First-principles data

[RPBE//rev-vdW-DF2] cyclo[C(C(CH2)(CH3))CH(O)CHC(CH2)CHCH] adsorbed on Ru(0001) (remark: the same calculation in rev-vdW-DF2 missed its lab check): formation energy referenced to gas-phase CH₄, H₂O and H₂ = 11.70 eV
[DD-PBE0] one N atom replacing one O atom in amorphous In-Ga-Zn oxide (In:Ga:Zn atomic ratio 2:1:2), mean over sites, E_F = E_c, versus ½N₂ and ½O₂ (remark: a learned potential made the glass; not checked against measurements, and a related check on crystals missed; a single hole may be bound too weakly): energy of formation for charge state 0 = 4.74 eV
[r2SCAN+rVV10//rev-vdW-DF2] CH₃CHOH on the (110) surface of tungsten (remark: the same calculation in rev-vdW-DF2 missed its lab check): formation energy referenced to gas-phase CH₄, H₂O and H₂ = 0.89 eV
[r2SCAN+rVV10//rev-vdW-DF2] NH₂ on the (110) surface of molybdenum precovered with 12.5 NH species per nm², supercell area of 1.12 nm² (remark: the same calculation in rev-vdW-DF2 missed its lab check on clean surfaces): reaction energy of formation from gaseous NH₃ and gaseous H₂ = -0.67 eV, adsorption energy relative to that on the clean surface (positive = destabilized) = 0.63 eV
[rev-vdW-DF2] CH₃CH₂CH₂C adsorbed on the Al-terminated (110) surface of γ-TiAl (remark: this method missed its lab check): reaction energy of formation from gaseous CH₄ and gaseous H₂ = 2.58 eV
[rev-vdW-DF2] CH₃NH/IrSi(011), Si-terminated, axes b < a < c (remark: this method missed its lab check): formation energy referenced to gas-phase CH₄, NH₃ and H₂ = -0.07 eV
[RPBE//rev-vdW-DF2] BN adsorbed on Si-terminated PtSi(011) (axes b < a < c) (remark: the same calculation in rev-vdW-DF2 missed its lab check): formation energy referenced to gas-phase BH₃, NH₃ and H₂ = 0.06 eV
[rev-vdW-DF2] CH3C(CH)CH3 adsorbed on Si-terminated TaSi2(10-12) (remark: this method missed its lab check): reaction energy of formation from gaseous CH₄ and gaseous H₂ = 2.56 eV
[optB88-vdW//rev-vdW-DF2] Ta(HCl)(NH)Cl adsorbed on the nitrogen-terminated (101̄1) face of epsilon-phase TaN (remark: the same calculation in rev-vdW-DF2 missed its lab check; some starts fell apart, so it may be short-lived): formation energy w.r.t. Ta(s) + HCl(g) + NH₃(g) + H₂(g) = -3.87 eV
[RPBE//rev-vdW-DF2] SiH3SiH2 adsorbed on Ir(111) precovered with 1.9 acac per nm², 1.61 nm² cell, acac: acetylacetonate (remark: the same calculation in rev-vdW-DF2 missed its lab check on clean surfaces; an adsorbed state may be short-lived; only a state on top of the layer, and a chemisorbed one may have been missed): reaction energy of formation from gaseous SiH₄ and gaseous H₂ = 1.89 eV
[RPBE//rev-vdW-DF2] CH3NCH adsorbed on Si-terminated CoSi2(111) precovered with 13.5 Si per nm², 1.12 nm² cell (remark: the same calculation in rev-vdW-DF2 missed its lab check on clean surfaces; the surface itself rearranges): formation energy referenced to gas-phase CH₄, NH₃ and H₂ = 3.08 eV, adsorption energy relative to that on the clean surface (positive = destabilized) = 0.27 eV
[HSE06 (relaxed in HSE06)] interstitial F in amorphous In-Zn oxide (In:Zn = 2:1), at a site where it rests at charge -1 as a fluoride ion, with F bonded to In at 2.10 Å, Zn at 2.22 Å, In at 2.47 Å, Fermi level at the conduction band minimum, against ½F2 (remark: a learned potential made the glass; not checked against measurements; one site in one model; includes a lasting rearrangement of the glass): energy of formation for charge state -1 = -2.78 eV
[RPBE//rev-vdW-DF2] CCCC adsorbed on Si-terminated MnP-type RhSi(011) (axes b < a < c) (remark: the same calculation in rev-vdW-DF2 missed its lab check): reaction energy of formation from gaseous CH₄ and gaseous H₂ = 9.12 eV
[HISS] interstitial H near the a-HfO₂/a-SiO₂ interface, 0.7 Å inside a-SiO₂ from interface 2, coordinated by 1 O (q = +1) or 1 Hf (q = -1), E_F = E_V of a-HfO₂, H₂ molecule reference (remark: one site in one model; the H stays a proton, with its electrons on the stack's own atoms; not checked against measurements): formation energy for a defect charge of 0 = 2.17 eV
[r2SCAN+rVV10//rev-vdW-DF2] SiBrCH3 adsorbed on Si-terminated C49-TiSi2(021) (axes a < c < b) (remark: the same calculation in rev-vdW-DF2 missed its lab check; some starts fell apart, so it may be short-lived): E_f (vs. CH₄(g), SiH₄(g), HBr(g), H₂(g)) = -1.48 eV
[rev-vdW-DF2] CH3CH2CH2C adsorbed on Al-terminated θ-CuAl2(001) (remark: this method missed its lab check): reaction energy of formation from gaseous CH₄ and gaseous H₂ = 2.59 eV
[optB88-vdW//rev-vdW-DF2] SiClI adsorbed on the Co/Si termination of CoSi(100) (remark: the same calculation in rev-vdW-DF2 missed its lab check): E_f (vs. HCl(g), SiH₄(g), HI(g), H₂(g)) = -3.04 eV
[optB88-vdW//rev-vdW-DF2] atomic H coadsorbed with acetylacetonate on Rh(111) (acac preadsorbed at 1.9 per nm²), 1.57 nm² cell, acac: acetylacetonate (remark: the same calculation in rev-vdW-DF2 missed its lab check on clean surfaces): formation energy referenced to gas-phase H₂ = -0.36 eV
[optB88-vdW//rev-vdW-DF2] NiCp adsorbed on Ni(111) (remark: the same calculation in rev-vdW-DF2 missed its lab check): formation energy (reference species: Ni(s), CH₄(g), H₂(g)) = 5.14 eV
[HISS] self-trapped holes (a peroxide at charge +2) in amorphous InGaZnO4 of low density (5.53 g/cm³), on atoms within a few Å of an O site at the top of the valence band, originally bonded to Zn at 1.89 Å, Zn at 1.91 Å, In at 2.13 Å, Fermi level at the conduction band minimum, against the perfect film (remark: a learned potential made the glass; not checked against measurements, and a related check on crystals missed; a single hole may be bound too weakly; one site in one model): energy of formation for charge state +1 = 2.13 eV
[optB88-vdW//rev-vdW-DF2] SiFN(CH₃)₂* on Si-terminated t-MoSi₂(112) (remark: the same calculation in rev-vdW-DF2 missed its lab check; the surface itself rearranges): E_f vs. CH₄(g), NH₃(g), SiH₄(g), HF(g) and H₂(g) = -0.88 eV
[rev-vdW-DF2] AlCl2 adsorbed on Al-terminated RuAl(100) (remark: this method missed its lab check): formation energy (reference species: Al(s), HCl(g), H₂(g)) = -3.10 eV
[HSE06 hybrid DFT] Cl interstitial in amorphous Ga-Zn-O (Ga:Zn = 2:1), at a site where it rests at charge -1 as a chloride ion, with Cl bonded to Zn at 2.48 Å, Zn at 2.56 Å, Ga at 2.70 Å, Zn at 2.77 Å, Fermi level at the conduction band minimum, against ½Cl2 (remark: a learned potential made the glass; not checked against measurements; one site in one model): energy of formation for charge state -1 = -1.93 eV
[r2SCAN+rVV10//rev-vdW-DF2] SiF₃ adspecies on the Si termination of Mo₅Si₃(110) (remark: the same calculation in rev-vdW-DF2 missed its lab check): formation energy referenced to gas-phase HF, SiH₄ and H₂ = -5.01 eV